Calculated properties

Q: What does PBEsol give for AgNiPd3Sn [R3m] (remark: doubtful: the cell and its end members may not have kept one structure)?
A: The ΔH_mix relative to AgNi4Sn (F-43m) and AgPd4Sn (F-43m) is -20.95 meV/atom.